Computed values

RPBE predicts that the (201) surface of Fe$_2$CoB$_2$ (P4/mbm) (remark: on (201), next to Co and Fe) has an energy of H2S's fragments side by side in RPBE of -1.72 eV. RPBE predicts that the (301) surface of ZrPd$_4$Au$_4$ (I4/mmm) (remark: on (301), S next to Pd and Zr, H to Au, Pd and Zr) has an energy of H2S's fragments side by side in RPBE of -1.18 eV.